First-principles data

formula  symmetry  functional  reflectance (λ = 450 nm) [%]  reflectance (λ = 550 nm) [%]  reflectance (λ = 633 nm) [%]  reflectance (λ = 650 nm) [%]
La2RhPt6B  R-3m  r2SCAN  49  57  59  58
ScHfCu2Ge2  P3m1  r2SCAN  46  51  55  55
Sc2Mg2Ag2AuZn  P-4m2  r2SCAN  39  47  57  60
MgHfPd3  Cm  r2SCAN  49  48  46  46
NiRu3P4  Pm  r2SCAN  45  46  48  48
NbZn5  Cmmm  r2SCAN  46  48  50  49
CaLaNiSi  R3m  r2SCAN+rVV10  44  40  51  50
Zr3Zn5  Cmmm  r2SCAN  52  52  52  52